Simulation summary

Tl3BS3 (space group No. 11), thallium on the sulfur site, atomic position 2e: 0.33, 0.25, 0.57; HSE06 hybrid DFT (remark: further charges may be stable); transition level above valence band (+3/+1) 1.09 eV; transition level below conduction band (+3/+1) 0.67 eV; transition level above valence band (+1/-1) 1.58 eV; transition level below conduction band (+1/-1) 0.18 eV
wurtzite AlAs (space group No. 186), magnesium-on-aluminum substitution; HSE06 hybrid DFT; transition level above valence band (0/-1) 0.09 eV; transition level below conduction band (0/-1) 2.30 eV
titanium tin oxide TiSn3O8 (space group No. 71), antimony-on-tin substitution, 2b site (0, 0.5, 0.5); HSE06 hybrid DFT (remark: further charges may be stable); transition level above valence band (+1/0) 3.08 eV; transition level below conduction band (+1/0) 0.70 eV; transition level above valence band (0/-1) 3.72 eV; transition level below conduction band (0/-1) 0.06 eV
α-quartz SiO2 (space group No. 154), zirconium-on-silicon substitution paired with an oxygen-site vacancy; r2SCAN meta-GGA; transition level above valence band (0/-1) 5.85 eV
Li2In2SiSe6 (space group No. 9), indium on the lithium site, 4a (0.21, 0.3, 0.67); r²SCAN+rVV10 with HSE06 band edges (remark: further charges may be stable); transition level above valence band (+2/+1) 1.49 eV; transition level below conduction band (+2/+1) 0.97 eV; transition level above valence band (+1/0) 1.65 eV; transition level below conduction band (+1/0) 0.81 eV
tungsten nitride WN2 (space group No. 227), sulfur-on-nitrogen substitution; r²SCAN with HSE06 band edges (remark: further charges may be stable); transition level above valence band (+1/0) 1.37 eV; transition level below conduction band (+1/0) 0.00 eV
indium gallium zinc oxide InGaZnO4 (space group No. 10), hafnium-on-indium substitution paired with a gallium-site vacancy, ordered alloy structure; PBE0 (remark: the host may rearrange around Hf_In–v_Ga(+1); Hf_In–v_Ga can rearrange into a lower defect); transition level above valence band (+1/-1) 1.68 eV
ErPO4 (space group I41/amd), N on O's site; r²SCAN with HSE06 band edges (remark: 4f levels left out); transition level above valence band (+1/0) 1.43 eV; transition level below conduction band (+1/0) 6.65 eV; transition level above valence band (0/-1) 2.89 eV; transition level below conduction band (0/-1) 5.20 eV